Simulation summary

YScB4N6 [Cm] by DFT (PBEsol) → energy of formation -1.31 eV per atom